First-principles data

## MoBr4* on Si-terminated Mo3Si(110) precovered with 8.9 Si*/nm², surface cell area 1.35 nm²
rev-vdW-DF2 results
remark: this method missed its lab check on clean surfaces; an adsorbed state may be short-lived
adsorption energy ΔE_ads (exothermic negative): -2.62 eV

## silicon dangling bond with C_2O back-bonds near the interface of a SiO2 layer on 3C-SiC(001), 0.8 Å into the 3C-SiC from interface 1
HSE06 results
remark: one site in one model; this method failed its lab check
U_eff (q = 0): 0.93 eV

## rock-salt magnesium monoxide, Ga substitutional on Mg adjacent to a N substitutional on O, charge -1, spin 1/2, about C4v symmetry, nucleus: Ga with 1 N at 1.90 Å and 4 O at 2.22 Å, part of the defect and with the most spin
HSE06 results
remark: this charge is never the stable one; the isotropic part lacks core polarization
isotropic hyperfine parameter a(⁶⁹Ga): 6213 MHz
anisotropic part (A∥ − a_iso)/2 of the ⁶⁹Ga hyperfine interaction: 49.1 MHz

## zinc-blende ZnS, Ti substitutional on Zn, energetically preferred configuration in each charge state
HSE06 results
remark: not checked against measurements
change in defect formation energy at -1.5% volumetric strain under hydrostatic deformation, charge state 0: 54 meV
change in defect formation energy at +1.5% volumetric strain under hydrostatic deformation, charge state 0: -52 meV
change in defect formation energy at -2% biaxial strain in the (001) plane, most favorable orientation, charge state 0: 52 meV
change in defect formation energy at +2% biaxial strain in the (001) plane, most favorable orientation, charge state 0: -63 meV
E_form(ε = -1%) − E_form(ε = 0), uniaxial σ ∥ [110], q = 0, lowest-energy orientation: 14 meV
E_form(ε = +1%) − E_form(ε = 0), uniaxial σ ∥ [110], q = 0, lowest-energy orientation: -16 meV

## reaction [MoOF(OH)3(H2O)]⁻(aq) ⇌ [MoOF(OH)4]²⁻(aq) + H⁺(aq)
ωB97M-V/C-PCM//B3LYP-D4 with no outer waters and a literature proton hydration energy results
remark: the same calculation in ωB97M-V/SMD missed its lab check
acid ionization constant (pK_a) at 25 °C: 17.4

## α-cristobalite SiO2(101) slab carrying 4.9 NH2 per nm² of surface, surface N atom (bonded to H, and to C of the adsorbate; 2.0 Å above the adsorbate-free surface's top heavy atom) beside reacted CO (turned into CH2NO (with NH2 from the slab, on Si)), θ = 0.61 nm⁻²
HSE06 ΔSCF on r²SCAN+rVV10 geometries results
remark: its lab check passed, but had no case like this; one of several forms of this termination; the surface is metastable, as it has a lower form; other products may be lower; less sure, as electrons probably drifted into a level that the hole pulls down
N 1s core-level binding energy (CLBE, from the surface's pre-adsorption vacuum level, aligned to one measured peak): 403.06 eV

## ordered Hf0.5Zr0.5O2 (#7), N substitutional on O adjacent to a N substitutional on O, polar orthorhombic phase, Hf and Zr in alternate (001) planes, charge -1, spin 1/2, on the O site with 2 Hf and 1 Zr at a mean 2.11 Å and the O site with 2 Hf and 2 Zr at a mean 2.19 Å, about C1 symmetry, nucleus: O with 2 Hf at 2.04 to 2.16 Å and 1 Zr at 2.15 Å, 2.68 Å from the atom with the most spin
r²SCAN on HSE06 geometries results
remark: this charge is never the stable one
¹⁷O quadrupolar coupling constant C_Q: 1.55 MHz
spin density integrated over the atom's Voronoi cell: 0.045 electrons

## Si,C-codoped wurtzite Al0.75Sc0.25N with 4.17% of the cation sites occupied by Si and 4.17% of the anion sites by C, σ = 0, Al34Sc12Si2C2N46 SQS (one configuration), lowest path found for P reversal of 48 f.u., no constraint on the path
LDA results
remark: not checked against measurements
polarisation switching barrier: 85.0 meV per formula unit

## elementary step *SiClI2 → *SiI2 + *Cl on tetragonal-phase MoSi2(110) with mixed Mo/Si termination
optB88-vdW//rev-vdW-DF2 results
remark: not checked against measurements
surface reaction energy ΔE, each adsorbate in its own cell: 0.00 eV

## clean Ir(111), gain peak (mostly the scissor of CH2 bonded to C and Ir) in the infrared difference spectrum (after less before, reacting groups only, field normal to the surface, 20 cm-1 line width) of the step ZnEt* → Zn* + Et* (earlier: ZnEt2 dissociates at its bond to Et), cell area 1.0 nm²
r²SCAN+rVV10 results
remark: not checked against measurements; noisy force constants; the product may have lower forms
increase in infrared intensity per cell (equivalent single line of the same height): 1.7 km/mol

## unsupported (101) nanosheet comprising 6 cationic layers of t-ZrO2 (P42/nmc), indexed on a 3.6 × 3.6 × 5.2 Å cell, bare, doped with 1 La for Zr and 1 F for O per 45 Å² cell, dopants in the middle layers
r²SCAN+rVV10 results
remark: not checked against measurements; the k-mesh can miss a band edge
depth of the valence band maximum below the higher of the two surface vacuum levels: 7.16 eV
lower of the two faces' vacuum levels minus the valence band edge energy: 6.94 eV
electron affinity E_ea of the termination with the higher vacuum energy: 3.05 eV
E_vac − E_CBM on the side where the vacuum level is lower: 2.83 eV
calculated band-gap energy (counting any surface states): 4.11 eV

## gallium zinc oxide (amorphous, 2 Ga per 1 Zn), O atom (of a hydroxyl; neighbours Ga at 1.89 Å (which has 5 O), Zn at 1.95 Å (4 O); H at 0.968 Å; 0.97 Å from the defect) at interstitial H (charge +1; as a hydroxyl; nearest metals Zn at 2.4 Å, Ga at 2.4 Å, Ga at 2.6 Å, Zn at 2.6 Å and Ga at 2.8 Å)
r2SCAN results
remark: such values missed their lab check; a learned potential made the glass; includes a lasting rearrangement of the glass
electric quadrupole coupling constant C_Q of the O-17 nucleus: 7.21 MHz
quadrupolar asymmetry parameter η_Q: 0.70

## reaction CH2CHCH2* + O* → CH2CHCH* + OH* on the Pt(111) surface
harmonic transition-state theory on optB88-vdW//rev-vdW-DF2 results
remark: the same calculation in rev-vdW-DF2 missed its lab check on barriers
log10 of the forward rate constant in site⁻¹ s⁻¹ at 200 °C and unit coverages: -1.1
log10 of the forward rate constant in site⁻¹ s⁻¹ at 300 °C and unit coverages: 1.5
log10 of the forward rate constant in site⁻¹ s⁻¹ at 400 °C and unit coverages: 3.4
log10 of the backward rate constant in site⁻¹ s⁻¹ at 300 °C and unit coverages: 3.1

## zirconium(IV) silicate (#141), B substitutional on O
DD-RSH-CAM results
remark: a charge may not be stable
ε(2+/3+) − E_v: 4.78 eV
E_c − ε(2+/3+): 3.21 eV
ε(1+/2+) − E_v: 4.88 eV
E_c − ε(1+/2+): 3.12 eV

## Mo on Al's site near the interface of amorphous Al2O3 on monolayer MoS2, 2.0 Å into the amorphous Al2O3 from interface 1, at a site bonded to 4 O, Fermi level at the VBM of monolayer MoS2, against bcc Mo and fcc Al
HISS results
remark: one site in one model; includes a wider rearrangement of the stack; the defect moves or rebonds away from this site; a hybrid's energy for a metal is a doubtful reference; not checked against measurements
formation energy for a defect charge of +2: 0.28 eV

## perovskite CaTiO3 with 2 K for Ca and 1 O vacancy in 8 formula units, lowest arrangement found, stress-free, space group Pm
r²SCAN+rVV10 results
remark: not checked against measurements
fractional contribution of oxygen to the valence band edge: 0.98
Ti weight at the conduction band minimum (CBM): 0.94
O weight at the conduction band minimum (CBM): 0.05

## amorphous mixed oxide of indium, gallium and zinc in the atomic proportions 1:1:2, O atom (of a hydroxyl; neighbours Zn at 2.04 Å (which has 5 O), Ga at 2.10 Å (5 O), Zn at 2.15 Å (5 O); H at 0.973 Å; 0.97 Å from the defect) at interstitial H (charge -1; as a hydroxyl; nearest metals Zn at 2.5 Å, Ga at 2.5 Å, Zn at 2.6 Å, Ga at 2.7 Å and Zn at 2.8 Å)
r²SCAN ΔSCF results
remark: a learned potential made the glass; metals trap two of the electrons, and in HSE06 such forms are almost never as stable as charge +1; includes a lasting rearrangement of the glass; without the cell's charged background, about 0.2 eV higher per unit of positive charge
O 1s core-level shift (CLS) from the mean O binding energy in the pristine film: 0.61 eV

## germanium dangling bond with two Si back-bonds and one Ge back-bond near the SiO2/Si0.25Ge0.75(001) interface, Si0.25Ge0.75 relaxed, 0.9 Å into the Si0.25Ge0.75 from interface 1, total charge 0, reaction: Ge-H + H′2 → Ge-H′ + HH′
HSE06 results
remark: one path at one site in one model; the products have a lower arrangement; this method missed its lab check
E_a,rev: 2.32 eV
ΔE = E_final − E_initial: 0.70 eV

## Ta-O bond breaking by HF(aq) in Ta2O5 modeled as a TaO(OH)2-OTaO(OH)2 cluster, 6 additional explicit water molecules, 1 M etchant, pathway in which the metal first binds the incoming group
ωB97M-V/C-PCM//B3LYP-D4 results
remark: this method missed its lab check; includes the metal's uptake of water; the metal may hold too few waters; forms with a further bridge, which can be much lower, were left out
Gibbs free energy of the product complex relative to the separated reactants at 25 °C: -144.0 kJ mol⁻¹

## interstitial hydrogen in amorphous indium tin oxide (In:Sn = 9:1), defect charge -1, H bridging two In at 1.87 and 2.30 Å, H to nearest O 2.48 Å
r2SCAN results
remark: a learned potential made the glass; this method's wavenumbers just missed their lab check
highest hydrogen mode frequency, harmonic: 1304 1/cm
net atomic charge of H from Bader analysis: -0.46 e

## 3C-carborundum, Mo substitutional on Si, 3C polytype, charge 0, spin 1, about Td symmetry, nucleus: C with 4 Si at 1.89 Å, 3.62 Å from the atom with the most spin, mean of 12 alike
DD-PBE0 on HSE06 geometries results
¹³C Fermi contact term a: -0.15 MHz
b(¹³C) (where A∥ = a + 2b): 0.38 MHz
spin density integrated over the atom's Voronoi cell: 0.001 electrons

## corundum (aluminum(III) oxide), Hf substitutional on Al adjacent to an O vacancy defect, charge 0, spin 1/2, about C1 symmetry, nucleus: O with 4 Al at 1.84 to 1.98 Å, 3.15 Å from the atom with the most spin
r²SCAN on HSE06 geometries results
¹⁷O quadrupolar coupling constant C_Q: 2.01 MHz
spin density integrated over the atom's Voronoi cell: 0.030 electrons

## Ge(110), with one H on each top Ge atom, etch step (*Ge)(*GeH)2Ge• + CH3Cl(g) → (*Ge)(*GeH)2GeCl + CH3(g) (the dangling bond taking Cl from CH3Cl), 1.36 nm² cell
transition-state theory on HSE06-D3(BJ)//r²SCAN+rVV10 with a ωB97M-V cluster correction results
remark: r2SCAN+rVV10 missed its lab check on barriers; semilocal DFT tends to lower or remove radicals' barriers
log10 of the reaction rate per free site in s⁻¹ from the gas phase at 1 Torr and 25 °C: -5.3
log10 of the reaction rate per free site in s⁻¹ from the gas phase at 1 Torr and 250 °C: -1.4
log10 of the reaction rate per free site in s⁻¹ from the gas phase at 1 Torr and 600 °C: 0.9
log10 of the rate constant in s⁻¹ for passage from the adsorbed state through the TS at 25 °C: 0.7
log10 of the rate constant in s⁻¹ for passage from the adsorbed state through the TS at 250 °C: 5.7

## indium gallium oxide (amorphous, 1 In per 1 Ga), O atom (neighbours Ga at 1.86 Å (which has 4 O), In at 2.09 Å (5 O), In at 2.12 Å (6 O)), defect-free, melt-quenched sample 8
LAK ΔSCF on r²SCAN geometries results
remark: not checked against measurements; a learned potential made the glass
O 1s core-level shift (CLS) from the mean O binding energy in the pristine film: 0.05 eV

## amorphous In-Ga-Zn oxide (In:Ga:Zn = 2:3:1), O atom (bonded to 2 In and 1 Ga; 3.84 Å from the defect) at interstitial H (charge -1; as H on metal; nearest metals In at 1.7 Å, In at 3.0 Å, Ga at 3.1 Å, Ga at 3.3 Å and Ga at 3.6 Å)
r2SCAN results
remark: not checked against measurements; a learned potential made the glass; usually not the lowest form at this charge; without the cell's charged background, about 0.2 eV higher per unit of positive charge; with the core hole its sign may differ
initial-state O 1s core-level binding energy shift relative to the O average in the defect-free film: 0.04 eV
initial-state contribution to the O 1s binding energy shift, referenced to the same atom with no defect present: -0.04 eV

## indium monophosphide (#216), Cu on In's site at the In core of the 30° Shockley partial, Burgers vector 1/6⟨112⟩, line along ⟨110⟩, glide plane (111), core structure: glide set, with its core atoms paired along the line, one defect per 16.7 Å of line
HSE06 on r²SCAN geometries results
remark: the same calculation in r2SCAN missed its lab check in Si
dislocation binding energy for a Fermi level 0.83 eV above the valence band maximum, positive if attractive: 1.61 eV
dislocation binding energy for a Fermi level 1.33 eV above the valence band maximum, positive if attractive: 0.61 eV

## the reaction Rh(acac)(cod)* → Rh(cod)* + acac* on Rh(111) precovered with 5.7 NH per nm², 1.57 nm² cell, acac: acetylacetonate, cod: 1,5-cyclooctadiene
harmonic transition-state theory on rev-vdW-DF2 results
remark: this method missed its lab check on clean surfaces' barriers; any barrier to entering the layer is left out; may be too fast, as any rise to the separated fragments isn't counted
log10 of the reactive sticking coefficient at 300 °C, neglecting site blocking by the layer: -4.6

## indium zinc oxide (amorphous, 1 In per 2 Zn), Zn atom (bonded to 5 O at 1.93 to 2.22 Å), defect-free, melt-quenched sample 3
LAK on r²SCAN geometries results
remark: such values missed their lab check; a learned potential made the glass
⁶⁷Zn quadrupolar coupling constant C_Q: -30.9 MHz

## amorphous In-Ga oxide (In:Ga = 3:1), O atom (bonded to 4 In; 3.53 Å from the defect) at interstitial H (charge -1; as a hydroxyl; nearest metals In at 2.6 Å, In at 2.6 Å, In at 3.0 Å, In at 3.0 Å and Ga at 3.2 Å)
r2SCAN results
remark: not checked against measurements; a learned potential made the glass; it may ionize in a larger cell; metals trap two of the electrons, and in HSE06 such forms are almost never as stable as charge +1; includes a lasting rearrangement of the glass; without the cell's charged background, about 0.2 eV higher per unit of positive charge; with the core hole its sign may differ
initial-state O 1s core-level binding energy shift relative to the O average in the defect-free film: 0.18 eV
initial-state contribution to the O 1s binding energy shift, referenced to the same atom with no defect present: 0.04 eV

## amorphous mixed oxide of indium, gallium and zinc in the atomic proportions 5:1:6, O atom (bonded to 2 In, 1 Ga and 2 Zn; to 1 In, 1 Ga and 2 Zn without the defect; 2.61 Å from the defect) at interstitial H (charge +1; as a hydroxyl; nearest metals Zn at 2.4 Å, Ga at 2.5 Å, In at 2.7 Å, In at 2.7 Å and In at 3.0 Å)
r2SCAN results
remark: such values missed their lab check; a learned potential made the glass; includes a lasting rearrangement of the glass
electric quadrupole coupling constant C_Q of the O-17 nucleus: -2.26 MHz
quadrupolar asymmetry parameter η_Q: 0.46

## monoclinic zirconium(IV) oxide, Cl substitutional on O adjacent to a Ta substitutional on Zr, charge 0, spin 1, on the O site with 3 Zr at a mean 2.09 Å, about C1 symmetry, nucleus: Cl with 1 Ta at 2.36 Å, 2 Zr at 2.44 to 2.61 Å and 3 O at 2.65 to 2.71 Å, part of the defect, 2.36 Å from the atom with the most spin
HSE06 results
spin density integrated over the atom's Voronoi cell: 0.056 electrons
site-projected net spin of s character (PAW sphere): -0.001 electrons
local p-channel spin population (PAW-sphere projection): -0.010 electrons
integrated d spin density inside the atomic PAW sphere: 0.019 electrons

## fluorinated β-Ga2O3(010), with 2.9 terminal F and 8.7 bridging F per nm², etch step *GaF2 + *O + HF(g) + H2O(g) → *GaF2-F + *O-H + H2O(g) (HF splitting its H-F bond over GaF2 and O, with H2O as the proton's relay), at a site with one Ga that starts bonded to F at 1.75, F at 1.99, O at 1.87, O at 1.87 and O at 2.05 Å, 1.37 nm² cell
r²SCAN+rVV10 results
remark: the surface is metastable, as it has a lower form; charges from the smooth valence density
net Bader charge on the Ga atom involved in the reaction at the transition state: 2.08 e
net Bader charge on the F atom involved in the reaction at the transition state: -0.74 e